First-principles data

r2SCAN meta-GGA predicts that IrZn2Al (space group I4/mmm) has a mean Bader effective charge Q_B of Ir of -2.18 e, a mean Bader effective charge Q_B of Zn of 0.13 e and a mean Bader effective charge Q_B of Al of 1.92 e.

r2SCAN meta-GGA predicts that Cu15AuZn4 (space group P4/mmm) has an interband part of Im ε(ω) at a photon energy of 0.5 eV of 62, an interband part of Im ε(ω) at a photon energy of 0.75 eV of 20, an interband part of Im ε(ω) at a photon energy of 1 eV of 8.8, an interband part of Im ε(ω) at a photon energy of 1.25 eV of 5.0, an interband part of Im ε(ω) at a photon energy of 1.5 eV of 3.1 and an interband part of Im ε(ω) at a photon energy of 2 eV of 4.4.

r2SCAN meta-GGA predicts that Mg2(AsO4)F (space group Cc) has a m_e* of 0.47 m0.

r2SCAN meta-GGA predicts that BaCaAu2 (space group P4/mmm) has a stiffness coefficient c11 of 64.3 GPa, a stiffness coefficient c12 of 32.2 GPa, a stiffness coefficient c13 of 31.9 GPa, a stiffness coefficient c33 of 80.3 GPa, a stiffness coefficient c44 of 15.2 GPa and a stiffness coefficient c66 of 23.7 GPa.

r2SCAN meta-GGA predicts that Y4IrGe3 (space group Pmm2) has a free-carrier plasma energy without interband screening of 2.72 eV, a smallest eigenvalue of the unscreened plasma frequency tensor of 1.51 eV, a ħω of the lowest plasmon of 14.76 eV, a quasi-static Q_LSPR (−ε_1/ε_2) at 633 nm of 0.03, a solar absorptance α_s (opaque) of 48 % and a daylight transmission at 10 nm thickness of 33 %.

r2SCAN meta-GGA predicts that Sc2CoSn2 (space group I4_1/amd) has an average Bader volume of Sc of 12.4 Å3, an average Bader volume of Co of 17.7 Å3 and an average Bader volume of Sn of 29.3 Å3.

r2SCAN meta-GGA gives W2MoCoB3 (space group Cmcm) a stiffness coefficient c11 of 571 GPa, a stiffness coefficient c12 of 243 GPa, a stiffness coefficient c13 of 233 GPa, a stiffness coefficient c22 of 625 GPa, a stiffness coefficient c23 of 178 GPa and a stiffness coefficient c33 of 647 GPa.

r2SCAN meta-GGA gives LaGaF (space group R-3m) a m_e* (DOS) of 1.4 m0, a N_c at 300 K of 4.3e+19 cm^-3, an energy separation between the two lowest conduction bands of 0.99 eV, a valence-band hole effective mass of 2.5 m0, a m*_DOS,h of 7.5 m0 and an effective DOS N_v (T = 300 K) of 5.1e+20 cm^-3.

r2SCAN meta-GGA gives ScNi2B4 (space group Immm) a shear modulus μ of 148 GPa, a modulus of elasticity of 364 GPa, a Poisson's ratio of 0.23, a mass density of 5.56 g/cm³, a bulk modulus B of 219 GPa and an A_U of 0.19.

r2SCAN meta-GGA predicts that TaNiB2 (space group Pnma) has an interband ε_2 averaged over 800–2500 nm of 41.

In the lab, GdF3 (Pnma) shows a refractive index of 1.581 (at 589 nm, middle principal value). r2SCAN shifted to the HSE06 gap predicts that GdF3 (space group Pnma) has a long-wavelength index of refraction of 1.57, an ε_∞ of 2.46, a RI at 589 nm of 1.58, an optical birefringence (λ → ∞) of 0.029, an optical birefringence at 589 nm of 0.030 and a V_d of 120.

r2SCAN+rVV10 shifted to the HSE06 gap predicts that C19H10ClNO4 (space group Cc) has a long-wavelength index of refraction of 2.02, an ε_∞ of 4.10, a RI at 589 nm of 2.37, an optical birefringence (λ → ∞) of 0.574, an optical birefringence at 589 nm of 0.628 and a photon energy hν at the 1 per micron onset of direct absorption of 1.98 eV.

r2SCAN+U shifted to the HSE06 gap gives Y2MnSbO7 (space group Imma) a long-wavelength index of refraction of 2.01, an ε_∞ of 4.06, a RI at 589 nm of 2.08, an optical birefringence (λ → ∞) of 0.126, an optical birefringence at 589 nm of 0.140 and a photon energy hν at the 1 per micron onset of direct absorption of 2.53 eV.

r2SCAN+rVV10 predicts that AgMn2InSe4 (space group I-42m) has a NN Mn–Se separation of 2.52 Å, a NN In–Se separation of 2.59 Å and a NN Ag–Se separation of 2.63 Å.

r2SCAN meta-GGA predicts that LiAg2Al (space group Fm-3m) has a free-carrier plasma energy without interband screening of 8.56 eV, a ħω of the lowest plasmon of 8.13 eV, a quasi-static Q_LSPR (−ε_1/ε_2) at 633 nm of 6.2, a solar absorptance α_s (opaque) of 18 %, a daylight transmission at 10 nm thickness of 62 % and an interband ε_2 averaged over 800–2500 nm of 13.

r2SCAN meta-GGA gives Zn3Ga8 (space group Pm-3m) a free-carrier plasma energy without interband screening of 7.45 eV, a ħω of the lowest plasmon of 13.47 eV, a quasi-static Q_LSPR (−ε_1/ε_2) at 633 nm of 1.4, a solar absorptance α_s (opaque) of 17 %, a daylight transmission at 10 nm thickness of 12 % and an interband ε_2 averaged over 800–2500 nm of 86.